ordered CaSe0.5S0.5 (space group P4/nmm); r2SCAN shifted to the HSE06 gap; refractive index at long wavelengths 2.19; electronic permittivity 4.78; refractive index at 589 nm 2.28; birefringence at long wavelengths 0.001; birefringence at 589 nm 0.002; Abbe number 17